alpha-quartz GeO2 [P3121], Na substituting for Ge, 1 in 9
functional: DFT-HSE06
⟨d⟩ from the doped site to its 4 NNs: 2.331 Å
atomic volume change ΔΩ/Ω0: 3.937 %

As1 Cu3 S4 [P-43m, No. 215], Cu-site Mo, 1 in 12
functional: DFT-r2SCAN
⟨d⟩ from the doped site to its 4 NNs: 2.234 Å
atomic volume change ΔΩ/Ω0: 4.051 %

Mg2CdZn2Te5 [I-4m2], Sb substituting for Mg, 1 in 6
functional: DFT-r2SCAN
remark: doubtful: the cells may differ in a second way, such as a distortion that only some of them made, so their differences needn't come from the stated change
⟨d⟩ from the doped site to its 4 NNs: 3.080 Å

alpha-quartz SiO2 [P3221], Au substituting for Si, 8.33% Au
functional: DFT-r2SCAN
⟨d⟩ from the doped site to its 4 NNs: 1.928 Å
atomic volume change ΔΩ/Ω0: 3.692 %

Ba3 O8 P2 [R-3m, No. 166], P-site As, 1 in 8
functional: DFT-r2SCAN
remark: doubtful: two programs disagree under PBEsol
⟨d⟩ from the doped site to its 4 NNs: 1.690 Å

chalcopyrite copper aluminum selenide [I-42d, No. 122], Cu-site As, 1 in 10
functional: DFT-r2SCAN
remark: doubtful: a label or description may not fit the structure that was computed
⟨d⟩ from the doped site to its 4 NNs: 2.652 Å

C2 Si11 Sn3 [P3m1, No. 156], Si-site P (site 10 of 11), 2.27% P
functional: DFT-r2SCAN
⟨d⟩ from the doped site to its 4 NNs: 2.429 Å

Al3 As3 B5 P5 [P3m1, No. 156], P-site S (site 1 of 5), 1 in 15
functional: DFT-r2SCAN
remark: doubtful: the cells may differ in a second way, such as a distortion that only some of them made, so their differences needn't come from the stated change
⟨d⟩ from the doped site to its 4 NNs: 2.279 Å

mercury(II) sulfide [Pmn21, No. 31], Hg-site Ga (4-fold site), 1 in 12
functional: rev-vdW-DF2
⟨d⟩ from the doped site to its 4 NNs: 2.341 Å
atomic volume change ΔΩ/Ω0: -3.749 %

GeS2 [Fdd2], Pt substituting for Ge (site 2 of 2), 1 in 12
functional: DFT-HSE06
⟨d⟩ from the doped site to its 4 NNs: 2.255 Å
atomic volume change ΔΩ/Ω0: 5.607 %

kesterite Cu2ZnGeS4 [I-4], Se substituting for Cu (site 2 of 2), 1 in 8
functional: DFT-r2SCAN
remark: doubtful: a label or description may not fit the structure that was computed
⟨d⟩ from the doped site to its 4 NNs: 2.479 Å

majindeite (Mg2Mo3O8), O-site Si (next to 2 Mg and 2 Mo), 1 in 16
functional: DFT-PBEsol
⟨d⟩ from the doped site to its 4 NNs: 1.819 Å

Au1 In1 Sn1 [P42/mmc, No. 131], Sn-site Ge, 25% Ge
functional: DFT-r2SCAN
⟨d⟩ from the doped site to its 4 NNs: 2.777 Å
atomic volume change ΔΩ/Ω0: -2.331 %

Li2 Na2 O4 Ru1 [C2/m, No. 12], Li-site Hg, 1 in 6
functional: DFT-r2SCAN
remark: not the ground state; doubtful: a label or description may not fit the structure that was computed
⟨d⟩ from the doped site to its 4 NNs: 2.615 Å

ZrNiInSe3 [Cmcm], Mn substituting for Ni, 1 in 6
functional: DFT-r2SCAN
remark: doubtful
⟨d⟩ from the doped site to its 4 NNs: 2.457 Å

tellurium(IV) oxide [C2/c, No. 15], Te-site vanadium, 1 in 8
functional: r2SCAN+rVV10
⟨d⟩ from the doped site to its 4 NNs: 1.845 Å
atomic volume change ΔΩ/Ω0: -1.787 %

As1 Ba3 P1 [Cmmm, No. 65], As-site Se (4-fold site), 1 in 6
functional: DFT-r2SCAN
remark: doubtful: the cells may differ in a second way, such as a distortion that only some of them made, so their differences needn't come from the stated change
⟨d⟩ from the doped site to its 4 NNs: 3.294 Å

InGaAs2 [I-42d], Ge substituting for Ga, 10% Ge
functional: DFT-r2SCAN
remark: doubtful: the k-mesh, or the interpolation on it, may be too coarse
⟨d⟩ from the doped site to its 4 NNs: 2.482 Å

alpha-molybdic anhydride, Mo-site Li, 25% Li
functional: r2SCAN+rVV10
⟨d⟩ from the doped site to its 4 NNs: 1.990 Å
atomic volume change ΔΩ/Ω0: 2.936 %

K3NaFe2O8 [P-3m1], Co substituting for Fe, 1 in 6
functional: DFT-r2SCAN
remark: doubtful: the run may have ended in a false, metastable or unconverged electronic or spin state
⟨d⟩ from the doped site to its 4 NNs: 1.667 Å

Hg2 Mo2 O7 [P2/c, No. 13], Mo-site Nb, 1 in 8
functional: DFT-r2SCAN
⟨d⟩ from the doped site to its 4 NNs: 1.911 Å

As4 Hg1 Mg1 Si2 [I-4, No. 82], Si-site Sb (site 2 of 2), 1 in 16
functional: DFT-r2SCAN
remark: doubtful: the k-mesh, or the interpolation on it, may be too coarse
⟨d⟩ from the doped site to its 4 NNs: 2.636 Å